At the transition-state theory on rev-vdW-DF2//r2SCAN+rVV10 level, the reaction O-H* + Ru(dmpd)2 → O-Ru(dmpd)* + Hdmpd (Ru(dmpd)2 = bis(2,4-dimethylpentadienyl)ruthenium) on methyl-terminated amorphous SiO2 with residual OH (2.8 Si-CH3 and 1.4 OH per nm²), a model of SiOCH (1.45 nm² surface unit cell, gas-phase pressure of 10 Pa) (remark: this method missed its lab check on sticking probabilities; one patch of a glass that a learned potential made; the saddle may be that of another motion; the slab may have a lower form) shows a log10 of the net rate per site in s⁻¹, ignoring competing reactions (150 °C) of -7.3, a log10 of the net rate per site in s⁻¹, ignoring competing reactions (250 °C) of -6.1, a log10 of the net rate per site in s⁻¹, ignoring competing reactions (350 °C) of -5.2 and a log10 of the net rate per site in s⁻¹, ignoring competing reactions (450 °C) of -4.5.